Computed values

- reaction Al(CH3)3* → Al(CH3)2* + CH3* on Al-terminated RuAl(100) precovered with 2.5 acac per nm², 1.61 nm² cell, acac: acetylacetonate: optB88-vdW//rev-vdW-DF2 (remark: the same calculation in rev-vdW-DF2 missed its lab check on clean surfaces' barriers; it binds differently on the clean surface; the clean surface's cell may differ in width) difference in gas-referenced transition-state energy between the covered and clean surfaces (covered − clean) 0.42 eV
- reaction MoCp(CO)2(NO)* → Mo(cyclo[CCHCHCHCH])(CO)2(NO)* + H* on Mo(110) precovered with 1.7 (Cp) per nm², surface cell area 1.75 nm²: optB88-vdW//rev-vdW-DF2 (remark: the same calculation in rev-vdW-DF2 missed its lab check on clean surfaces' barriers; the barrier may be too high, as the path starts above the reactants' lowest state; the clean surface's value is doubtful) difference in gas-referenced transition-state energy between the covered and clean surfaces (covered − clean) 0.16 eV
- HCOOH* → CHOH* + O* on EtCp-precovered Ru(0001) (1.3 EtCp/nm²), surface cell area 1.59 nm²: optB88-vdW//rev-vdW-DF2 (remark: the same calculation in rev-vdW-DF2 missed its lab check on clean surfaces' barriers; the clean surface's cell may differ in width) difference in gas-referenced transition-state energy between the covered and clean surfaces (covered − clean) 0.05 eV
- the reaction Ir(acac)3* → Ir(acac)2* + acac* on Ir(111) precovered with 1.2 acac per nm², 1.61 nm² cell, acac: acetylacetonate: optB88-vdW//rev-vdW-DF2 (remark: the same calculation in rev-vdW-DF2 missed its lab check on clean surfaces' barriers; the barrier may be far too high, as the path may not begin at the reactant's lowest pose; the clean surface was searched harder than the layer; DFT didn't follow the whole path; the clean surface's value is doubtful) difference in gas-referenced transition-state energy between the covered and clean surfaces (covered − clean) 0.37 eV
- HCl(ads) → Cl(ads) + H(ads) on Rh(111) at 6.0 nm⁻² I precoverage, surface cell area 1.01 nm²: optB88-vdW//rev-vdW-DF2 (remark: the same calculation in rev-vdW-DF2 missed its lab check on clean surfaces' barriers; it binds differently on the clean surface; the clean surface's value is doubtful) difference in gas-referenced transition-state energy between the covered and clean surfaces (covered − clean) 0.07 eV
- reaction NiCl* → Ni* + Cl* on Al/Ni-terminated NiAl(110) precovered with 7.5 Al(CH3) per nm², surface cell area 0.94 nm²: RPBE//rev-vdW-DF2 (remark: the barrier may be too high, as the path starts above the reactants' lowest state; the layer rearranges into a higher form than its reference, and a lower one may exist; a reactant or product has no intact minimum) difference in gas-referenced transition-state energy between the covered and clean surfaces (covered − clean) 0.62 eV
- reaction Co(iPr-amd)2* → Co(CH3CH(CH3)NC(CH2)NCH(CH3)CH3)(iPr-amd)* + H* on Si-terminated CoSi2(111) precovered with 5.4 Cl per nm², 1.49 nm² cell, iPr-amd: N,N'-diisopropylacetamidinate: r2SCAN+rVV10//rev-vdW-DF2 (remark: the same calculation in rev-vdW-DF2 missed its lab check on clean surfaces' barriers; the clean surface was searched harder than the layer; may be bound too weakly, as this method favours another spin; it binds differently on the clean surface) difference in gas-referenced transition-state energy between the covered and clean surfaces (covered − clean) 1.77 eV
- reaction ScCl* → Sc* + Cl* on Al/Sc-terminated Al3Sc(111) precovered with 12.1 N per nm², surface cell area 1.16 nm²: r2SCAN+rVV10//rev-vdW-DF2 (remark: the same calculation in rev-vdW-DF2 missed its lab check on clean surfaces' barriers; the layer has a lower arrangement that the search missed; the barrier may be too high, as the path starts above the reactants' lowest state; the surface itself rearranges; the layer rearranges into a higher form than its reference, and a lower one may exist; may include a further rebuilding of the surface) difference in gas-referenced transition-state energy between the covered and clean surfaces (covered − clean) -2.66 eV
- the reaction HF* → F* + H* on Al-terminated θ-CuAl2(001) precovered with 10.9 F per nm², 1.46 nm² cell: optB88-vdW//rev-vdW-DF2 (remark: the same calculation in rev-vdW-DF2 missed its lab check on clean surfaces' barriers; the layer has a lower arrangement that the search missed; the barrier may be too high, as the path starts above the reactants' lowest state; the surface itself rearranges; counts from the reactant's rearranged layer; the top may be too high, as its layer is in a higher form than the reactant's; the search may have missed a lower arrangement of the layer; may include a further rebuilding of the surface; the saddle is mainly another motion than the bond's breaking; the clean surface's value is doubtful) difference in gas-referenced transition-state energy between the covered and clean surfaces (covered − clean) 0.20 eV
- dissociation of adsorbed SiH₃N(CH₃)₂ into adsorbed SiH₂N(CH₃)₂ and H on O-covered, Si-terminated tetragonal MoSi₂(112) (12.1 O nm⁻²), surface cell area 1.24 nm²: r2SCAN+rVV10//rev-vdW-DF2 (remark: the same calculation in rev-vdW-DF2 missed its lab check on clean surfaces' barriers; the layer has a lower arrangement that the search missed; the surface itself rearranges; may include a further rebuilding of the surface; it binds differently on the clean surface) difference in gas-referenced transition-state energy between the covered and clean surfaces (covered − clean) 0.87 eV
- the reaction Co(tmeda)Cl2* + Si* → Co(tmeda)Cl* + SiCl* on Co/Si-terminated CoSi(100) precovered with 14.1 Si per nm², 1.56 nm² cell, tmeda: tetramethylethylenediamine: optB88-vdW//rev-vdW-DF2 (remark: the same calculation in rev-vdW-DF2 missed its lab check on clean surfaces' barriers; the surface itself rearranges; the clean surface was searched harder than the layer; it binds differently on the clean surface; the clean surface's cell may differ in width) difference in gas-referenced transition-state energy between the covered and clean surfaces (covered − clean) 1.68 eV
- reaction Ti(CH3)2Cp2* → Ti(cyclo[CCHCHCHCH])(CH3)2(Cp)* + H* on Si-terminated C54-TiSi2(111) precovered with 17.6 Ti per nm², surface cell area 1.82 nm²: optB88-vdW//rev-vdW-DF2 (remark: the same calculation in rev-vdW-DF2 missed its lab check on clean surfaces' barriers; the program warned about an electronic state; the barrier may be too low, as DFT didn't follow the whole path; the clean surface was searched harder than the layer; it binds differently on the clean surface) difference in gas-referenced transition-state energy between the covered and clean surfaces (covered − clean) -3.06 eV
- reaction H2* → 2 H* on Ni/Si-terminated NiSi(111) precovered with 2.6 Si per nm², surface cell area 1.16 nm²: rev-vdW-DF2 (remark: this method missed its lab check on clean surfaces' barriers; it binds differently on the clean surface) difference in gas-referenced transition-state energy between the covered and clean surfaces (covered − clean) 0.32 eV
- reaction Al(N(CH3)2)3* → Al(N(CH3)2)2* + N(CH3)2* on Al/Rh-terminated RhAl(110) precovered with 12.4 F per nm², surface cell area 1.77 nm²: RPBE//rev-vdW-DF2 (remark: the layer has a lower arrangement that the search missed; the surface itself rearranges; the layer rearranges into a lower form than its reference; may include a further rebuilding of the surface; it binds differently on the clean surface) difference in gas-referenced transition-state energy between the covered and clean surfaces (covered − clean) 0.23 eV